DFT results

1. adsorbate-free MgO(100), one impact of a neutral 25 eV Ar atom, incident along the normal, aimed at a point 0.1 Å from the middle of the widest gap between the top atoms, on a line that passes 1.40 Å from O at the top and 1.45 Å from Mg at the top, slab at 0 K: r²SCAN molecular dynamics (remark: the total energy wasn't well conserved; one trajectory, not a mean) E_kin of the remaining atoms at the final time step (236 fs) 5.77 eV, final ΔE_pot (t = 236 fs) 5.48 eV, energy lost to the surrounding solid (modeled as damping) by the end of the simulation at 236 fs 4.03 eV
2. alpha-Al2O3, Na(Al) defect, charge -1, spin 1/2, about C1 symmetry, nucleus: Al with 6 O at 1.81 to 2.04 Å, 1.88 Å from the atom with the most spin: HSE (remark: the isotropic part lacks core polarization) isotropic hyperfine parameter a for ²⁷Al -25.9 MHz, ²⁷Al dipolar hyperfine coupling b (A_∥ = a_iso + 2b) 0.89 MHz